{"formula": "monoclinic AlAsNa3P", "sg": "C2/m", "xc": "r²SCAN", "formation energy [eV per atom]": -0.66}
{"formula": "NbWV4", "sg": "F-43m", "xc": "MACE-MPA-0 (machine-learned potential)", "formation energy [eV per atom]": -0.07}
{"formula": "post-aragonite CO3Sr", "xc": "MS-PBEl", "formation energy [eV per atom]": -2.14, "experiment": "CO3Sr (strontianite, Pnma): formation enthalpy = -1218.7 kJ/mol (298 K)"}
{"formula": "monoclinic BiO4Sc", "sg": "C2/c", "xc": "r2SCAN+rVV10", "formation energy [eV per atom]": -2.17}
{"formula": "trigonal Cd3MgSe6Zn2", "sg": "P3m1", "xc": "LDA", "remark": "doubtful: it includes the strain energy of another functional's geometry", "formation energy [eV per atom]": -0.66}
{"formula": "Cu2ZnSiS2Te2", "sg": "C2", "xc": "r2SCAN+SOC", "formation energy [eV per atom]": -0.41}
{"formula": "monoclinic Ag5Ba2SSe5Y", "sg": "Cm", "xc": "BEEF-vdW", "formation energy [eV per atom]": -1.05}
{"formula": "rhombohedral Al7As6Sb", "sg": "R3m", "xc": "PET-OMAD-S+D3(BJ) (machine-learned potential)", "formation energy [eV per atom]": -0.30}
{"formula": "LaAlCN2O2", "sg": "P3m1", "xc": "r²SCAN", "formation energy [eV per atom]": -1.66}
{"formula": "hexagonal In2Pt3Sr", "sg": "P6/mmm", "xc": "HSE", "formation energy [eV per atom]": -0.80}
{"formula": "Sc3ZrCu2", "sg": "P4/mmm", "xc": "HSE", "formation energy [eV per atom]": -0.17}
{"formula": "monoclinic Ag6In", "sg": "C2/m", "xc": "vdW-DF2", "formation energy [eV per atom]": 0.01}
{"formula": "hexagonal AsLiRu", "sg": "P-62m", "xc": "r²SCAN", "formation energy [eV per atom]": -0.46}
{"formula": "BaZnGaSi2", "sg": "I-4m2", "xc": "PET-MAD-S 1.6 (machine-learned potential)", "formation energy [eV per atom]": -0.34}
{"formula": "rhombohedral ordered SnS0.6Se0.4", "sg": "R-3m", "xc": "HSE", "formation energy [eV per atom]": -0.36}
{"formula": "tetragonal GeMgV", "sg": "P4/nmm", "xc": "r²SCAN", "formation energy [eV per atom]": -0.30}
{"formula": "BiTaO4", "sg": "Cmc21", "xc": "SevenNet-0+D3(BJ) (machine-learned potential)", "formation energy [eV per atom]": -2.32}
{"formula": "orthorhombic C2SiTiW2", "sg": "Amm2", "xc": "optPBE-vdW", "remark": "doubtful: it includes the strain energy of another functional's geometry", "formation energy [eV per atom]": -0.14}
{"formula": "cubic Fe3O4", "sg": "Fd-3m", "xc": "LDA", "remark": "doubtful: it includes the strain energy of another functional's geometry", "formation energy [eV per atom]": -1.49, "experiment": "formation enthalpy = -1108.8 kJ/mol, or -1.6417 eV/atom (298 K)"}
{"formula": "trigonal CN5Ta4Ti2", "sg": "P3m1", "xc": "PET-OMat-S (machine-learned potential)", "formation energy [eV per atom]": -1.14}
{"formula": "Li2TiSe3", "sg": "Imm2", "xc": "MACE-MPA-0 (machine-learned potential)", "formation energy [eV per atom]": -1.12}
{"formula": "hexagonal Hf2N2Te", "sg": "P6_3/mmc", "xc": "r2SCAN+rVV10", "remark": "doubtful: it includes the strain energy of another functional's geometry", "formation energy [eV per atom]": -1.76}
{"formula": "tetragonal CaGeNiSi2", "sg": "I4mm", "xc": "HSE", "remark": "doubtful: it includes the strain energy of another functional's geometry", "formation energy [eV per atom]": -0.45}
{"formula": "AuIn2SbTe2", "sg": "I-4m2", "xc": "HSE", "formation energy [eV per atom]": -0.29}